Al1 B1 N2 in R3m, -0.8% uniaxial strain along [0001] / r2SCAN / lattice constant a: 2.856 Å / lattice constant c: 13.86 Å / density: 3.348 g/cm³ / mean distance to the nearest neighbour: 1.639 Å / shortest distance from Al to its first shell of neighbours: 1.798 Å / longest distance from Al to its first shell of neighbours: 1.860 Å